Calculated properties

crystal, case, functional, remark, "E_pot − E_pot(slab at rest, projectile at ∞) [eV]"
F-passivated 2×1 Si(100) surface with each dimer atom capped by a single F, "one impact of a neutral 75 eV Ar atom, incident normally, aim point 0.1 Å from the uppermost atom, F, path passing F 1.5 Å above the top at 0.11 Å and Si at the top at 0.60 Å, slab at 0 K, at the instant the projectile feels the largest force", DFT-r2SCAN, "not checked against measurements; one trajectory, not a mean", 31.29